{"formula": "Si (elemental silicon)", "sg": "C2/m", "xc": "GW (G0W0@PBE)", "theoretical band gap [eV]": 0.75, "experiment": "Si (diamond structure, Fd-3m): band gap 1.12 eV"}
{"formula": "SnZnO2", "sg": "P3m1", "xc": "DFT (LDA)", "theoretical band gap [eV]": 0.54}